First-principles data

formula	space group	system	theory	remark	result
pair of neutral O and As atoms in vacuum	-	lowest state found, impact parameter b = 0, vs. Ecm	scalar-relativistic ωB97M-V	not checked against measurements	closest-approach distance at 1 eV 1.274 angstrom; closest-approach distance at 3 eV 1.238 angstrom; closest-approach distance at 10 eV 1.150 angstrom; closest-approach distance at 30 eV 1.016 angstrom; closest-approach distance at 100 eV 0.818 angstrom; closest-approach distance at 300 eV 0.603 angstrom
hydroxylated α-Al2O3(0001) termination with 15.3 μ-OH/nm²	-	Cl atom (in Cl3Ti; bonded to Ti; accepting an H bond from O; Cl-Ti 2.27 Å; one of 2 alike) of the adsorbed product of the step O-H* + TiCl4 → O-TiCl3* + HCl, areal coverage of 0.73 per square nanometer	HSE06 ΔSCF on r2SCAN+rVV10 geometries	not checked against measurements; the product may have lower forms	ΔEB(Cl 2p3/2) relative to Ti-bonded Cl in TiCl4 gas -3.42 eV
a-InGaZnO4 obtained at a quenching rate of 3 K ps⁻¹	-	O atom (of a hydroxyl; neighbours In at 2.08 Å (which has 6 O), In at 2.16 Å (5 O); H at 0.981 Å; 0.98 Å from the defect) at interstitial H (charge -1; as a hydroxyl; nearest metals Ga at 2.4 Å, Ga at 2.4 Å, In at 2.6 Å, In at 2.7 Å and In at 2.9 Å)	LAK on r2SCAN geometries	such values missed their lab check; a learned potential made the glass; metals trap two of the electrons, and in HSE06 such forms are almost never as stable as charge +1; the sign means little, as η is near 1	¹⁷O quadrupolar coupling constant C_Q 6.51 MHz; quadrupolar asymmetry 0.99
CO adsorbed at the hydroxylated (111) facet of bixbyite-structured In2O3 bearing 3.4 bridging OH groups per nm²	-	molecular adsorbate, areal density 0.56 nm⁻²	r2SCAN+rVV10	at best metastable, as a reacted form is lower in r2SCAN+rVV10; a bond of the surface opens	ΔEc,nl on adsorption (nonlocal dispersion term) -0.20 eV; ΔZPE of adsorption 0.11 eV; ω_max of the adsorbate (harmonic) 1538 cm⁻¹
the aqueous conversion of [Cu(H2P2O7)(H2O)5] (octahedral, doublet, ligand bound by 1 phosphoryl O, protonated at phosphoryl O ×2) to [Cu(H2P2O7)(H2O)3] (square pyramidal, doublet, ligand bound by 2 phosphoryl O, protonated at phosphoryl O ×2)	-	balanced by liquid water; ligand, in any protonation state: pyrophosphate	ωB97M-V/SMD//B3LYP-D4 with 12 explicit outer waters and a learned potential's vibrations	not checked against measurements; unsure by about 10 kJ/mol	standard Gibbs free energy change at 25 °C 21.0 kJ mol⁻¹
α-cristobalite SiO2(101) at a surface chlorine coverage of 4.9 nm⁻²	-	surface Si atom (bonded to 4 O; 2.9 Å below the surface's top heavy atom; one of 4 alike)	r2SCAN ΔSCF on r2SCAN+rVV10 geometries	its lab check passed, but had no case like this	Si 2p3/2 CEBE (vs. vacuum, calibrated to one measured line) 109.10 eV
amorphous In-Ga-Zn oxide (In:Ga:Zn = 2:2:1)	-	In atom (bonded to 6 O at 2.10 to 2.25 Å), defect-free, quenched sample 8	r2SCAN with semicore states	such values missed their lab check, which had only other elements; a learned potential made the glass	indium-115 quadrupolar coupling C_Q 144 MHz
Si0.5Ge0.5(100)-(2×1), with one H on each dimer atom	-	recoil ejection of SiH from the surface, kick along the outward normal to the group SiH as a whole, which has 3 Si-Ge bonds to the surface and whose Si lies 1.47 Å below the highest atom, 1.22 nm² cell at 0 K	r2SCAN molecular dynamics	not checked against measurements	kinetic energy left in the outward centre-of-mass motion of SiH once free of the surface, estimated for a recoil of 8.318 eV 0.21 eV; kinetic energy left in the outward centre-of-mass motion of SiH once free of the surface, estimated for a recoil of 8.674 eV 0.85 eV; kinetic energy left in the outward centre-of-mass motion of SiH once free of the surface, estimated for a recoil of 9.422 eV 1.99 eV
SiGe (space group F-43m) doped with 3.7×10²⁰ cm⁻³ Ga occupying 1.56% of the Si sublattice	-	neutral dopants arranged periodically in an ordered alloy, fixed undoped r2SCAN cell, without spin-orbit interaction	TASK on r2SCAN geometries	not checked against measurements	p/NA 1
the reaction BHF* → BH* + F* on Mo(111)	-	-	rev-vdW-DF2	-	length of the breaking B-F bond in the transition state 1.95 angstrom; transition-state imaginary-mode wavenumber with immobile slab atoms, sign dropped 285 cm⁻¹; net atomic Bader charges summed over the adsorbate in the transition state -1.11 e; ZPE difference between transition state and initial state -0.04 eV
CH3CH2CH2CH3(ads) → CH3CH2CH2CH2(ads) + H(ads) on the Ir(211) surface	-	-	harmonic transition-state theory on r2SCAN+rVV10//rev-vdW-DF2	the same calculation in rev-vdW-DF2 missed its lab check on barriers	log10(kf/s⁻¹) at 200 °C 10.4; log10(kf/s⁻¹) at 300 °C 10.7; log10(kf/s⁻¹) at 400 °C 11.0; log10 of the backward rate constant in site⁻¹ s⁻¹ at 300 °C and unit coverages 3.5; base-10 logarithm of the reactive sticking coefficient at 300 °C 0.0
reaction 2 Ni(Me-amd)2(g) + SiH3Cl(g) → Ni2Si(s) + 3 HMe-amd(g) + CH3NCCH2(g) + HCN(g) + H2(g) + HCl(g)	-	HMe-amd: N,N'-dimethylacetamidine, Me-amd: N,N'-dimethylacetamidinate	r2SCAN+rVV10//rev-vdW-DF2	this method missed its lab check, putting depositions too far uphill	ΔEel for the reaction 0.33 eV; Gibbs free energy of reaction at 200 °C and 1 bar partial pressure of each gas -2.66 eV; Gibbs free energy of reaction at 300 °C and 1 bar partial pressure of each gas -3.24 eV; Gibbs free energy of reaction at 400 °C and 1 bar partial pressure of each gas -3.82 eV
amorphous HfO2 with 6.7 OH per nm²	-	tetrakis(dimethylamido)hafnium adsorbed on a full inhibitor layer of butylamine (bound by BuNH2 + OH* → C4H10N* + H2O; 4.2 per nm²), less one molecule per cell,, 1.19 nm² cell, gas at 10 Pa	transition-state theory on r2SCAN+rVV10	not checked against measurements; one patch of a glass that a learned potential made; the adsorbed precursor has a lower state, perhaps behind a barrier; with estimated vibrations	log10 of the fractional coverage of physisorbed or chemisorbed intact molecules in equilibrium with the gas at 250 °C, not counting reactions -7.5
the Σ9 (110) twist grain boundary in bcc Nb	-	-	r2SCAN	this method missed its lab check	γGB 0.555 J/m2; V_exc per unit area 0.11 angstrom
gaseous TiPhCl3	-	name: trichloro(phenyl)titanium	B2GP-PLYP-D3(BJ)//ωB97X-D3(BJ)	not checked against measurements	vertical ionization potential 9.53 eV; first adiabatic ionization energy 9.11 eV; VEA 1.74 eV; adiabatic electron affinity (AEA) 2.23 eV; vertical detachment energy (VDE) of the anion 2.57 eV
2×1-reconstructed silicon (100) surface with each dimer capped by one OH and one H, every OH at the same end along the row	-	reaction O-H* + AlCl3 → O-AlCl2* + HCl (first ligand exchange), 1.18 nm² supercell	r2SCAN+rVV10	its k-points omit Γ, so the gap may be too wide	post-reaction slab LUMO (vs. vacuum, any volatile product removed) -4.31 eV
free-standing (100) film of 4 cation layers cut from body-centred tetragonal (P42/mnm) AlN	-	indexing cell: 5.3 × 5.3 × 3.1 Å, adsorbates: none	r2SCAN+rVV10	not checked against measurements; the k-mesh can miss a band edge	ionisation potential averaged over the two faces 5.80 eV; depth of the conduction band minimum below the vacuum level, averaged over both faces 2.16 eV; calculated band gap (counting any surface states) 3.64 eV
the Al vacancy on Al-terminated θ-CuAl2(211)	-	ideal cut, lowest-energy termination	r2SCAN + transition-state theory with r2SCAN vibrations	this method missed its lab check on pure metals' adatoms; this ideal face wouldn't be stable in equilibrium	log10[Dd (cm²/s)] along [-111] at T = 300 °C -5.3; decimal logarithm of the thickness-weighted surface mass diffusivity δD in cm³/s at 100 °C, [-111] direction, in the stoichiometric crystal -20.5; decimal logarithm of the thickness-weighted surface mass diffusivity δD in cm³/s at 300 °C, [-111] direction, in the stoichiometric crystal -16.7; decimal logarithm of the thickness-weighted surface mass diffusivity δD in cm³/s at 400 °C, [-111] direction, in the stoichiometric crystal -15.6
a-In–Ga–Zn–O with cation ratio In:Ga:Zn = 3:1:2	-	Zn atom (bonded to 5 O; to 4 O without the defect; 3.56 Å from the defect) at an O vacancy holding two H (charge 0; as two H on metals; the missing O was bonded to 1 In, 1 Ga and 2 Zn; nearest metals Zn at 1.9 Å, Ga at 1.9 Å, Zn at 2.2 Å, In at 2.8 Å and Ga at 3.4 Å)	LAK on r2SCAN geometries	such values missed their lab check; a learned potential made the glass; the sign means little, as η is near 1	⁶⁷Zn NMR quadrupolar coupling parameter C_Q -17.0 MHz
AlAu	P21/m	relaxed using the r2SCAN functional, b the shortest axis and c the longest	LAK + Boltzmann transport with a constant mean free path	the same calculation in r2SCAN missed its lab check; so anisotropic that a polycrystal's value can lie far from the mean	Hall carrier density at 295 K from the absolute value of the average Hall coefficient 9.74 ×10²² cm⁻³; Hall mobility at 295 K divided by the mean free path in nm 0.470 cm²/(V s)
Al2SiO5-on-GaN heterostructure with (0001) substrate orientation	-	Al atom (bonded to 5 O at 1.75 to 2.06 Å; 4.5 Å into the amorphous Al2SiO5 from the interface at the Ga face (0001) of GaN) in a stack	r2SCAN ΔSCF on HSE06 geometries	atoms' shifts narrowly missed their lab check; one small model of the interface; the frozen core made Al's shifts 12% off in test molecules	Al 2p XPS peak shift towards higher binding energy from the average position inside the amorphous Al2SiO5 0.34 eV
the reaction CH3CCCCH3* → CH3CC* + CH3C* on Al/Ni-terminated NiAl(110)	-	-	optB88-vdW//rev-vdW-DF2	the same calculation in rev-vdW-DF2 missed its lab check	reaction barrier measured from the adsorbed reactant 1.29 eV
a-In–Ga–Zn–O with cation ratio In:Ga:Zn = 4:2:3	-	O atom (bonded to 1 In, 1 Ga and 1 Zn; 3.23 Å from the defect) at an O vacancy holding one H (charge -1; as H on metal; the missing O was bonded to 1 In, 1 Ga and 2 Zn; nearest metals Zn at 1.6 Å, In at 2.0 Å, In at 2.2 Å, Zn at 2.3 Å and Ga at 3.0 Å)	r2SCAN	such values missed their lab check; a learned potential made the glass; it may ionize in a larger cell; metals trap two of the electrons, and in HSE06 such forms are almost never as stable as charge +1	¹⁷O quadrupolar coupling constant C_Q 5.85 MHz; quadrupolar asymmetry 0.18
thermal ALD of Rh on Rh(111) from Rh(acac)3, then O2	-	doses: 10 Pa for 2 s then 100 Pa for 10 s, with 5 s purges, acac: acetylacetonate	a mean-field microkinetic model on rev-vdW-DF2 (worse than guessing on published processes)	this model missed its lab check; the model has no sink for the precursor's carbon, so any that stays limits growth; self-limited growth	net Rh gain per ALD cycle at a substrate temperature of 200 °C 0.90 atoms/nm²; net Rh gain per ALD cycle at a substrate temperature of 300 °C 0.90 atoms/nm²; net Rh gain per ALD cycle at a substrate temperature of 400 °C 0.84 atoms/nm²